First-principles data

YbAgAs (P-62m) by r2SCAN meta-GGA → bulk modulus 73 GPa
Ce2CdN2Te2 (P42/nmc) by r²SCAN+rVV10 → bulk modulus 70 GPa
L12 TaIr3 (Pm-3m) by DFT (PBE) → bulk modulus 326 GPa
ScNi2Ga (Pnma) by DFT (PBE) → bulk modulus 120 GPa
Gd3Rh2IrSn3 (P-62m) by r2SCAN meta-GGA → bulk modulus 117 GPa
FeCoSi (Pnma) by r2SCAN meta-GGA → bulk modulus 185 GPa
ScUO4 (C2/c) by r2SCAN meta-GGA → bulk modulus 153 GPa
Li2B2O (R-3m) by DFT (PBE) → bulk modulus 98 GPa
Ce3V2N7 (I4/mmm) by r2SCAN meta-GGA → bulk modulus 216 GPa
Co4Al2O9 (P-3c1) by r²SCAN+U → bulk modulus 267 GPa
SO3 (P31) by r²SCAN+rVV10 → bulk modulus 17 GPa
zinc-blende CoO by r²SCAN+rVV10 → bulk modulus 151 GPa; vs lab value: CoO (cubic, Fm-3m): bulk modulus 185 GPa (polycrystal, 293 K)